| formula | system | theory | remark | ΔE_seg for the preferred segregation site, vs an interstitial site in bulk RuAl (<0 = bound) [eV] |
|---|---|---|---|---|
| interstitial N at the coincidence interface of RuAl(110) with Ti(0001) | one solute atom per 1.26 nm², matched at 10:18 surface cells, rotated by 5.3°, Ti strained by -2.2% and -4.2% | GGA-PBEsol | not checked against measurements; an idealized interface, with no sites tried inside the Ti | -2.47 |
| interstitial C at the Σ7 (321)[-111] symmetric tilt grain boundary in CsCl-type RuAl | solute coverage of one atom per 1.00 nm² | r²SCAN | not checked against measurements | -1.19 |
| interstitial N at the coincidence interface of RuAl(110) with N-terminated TiN(111) | area per solute 1.64 nm², supercell with 13:21 surface cells, rotation angle 11.3°, in-plane strains in TiN of 1.7% and -1.2% | RPBE | not checked against measurements; an idealized interface, with no sites tried inside the TiN | -0.21 |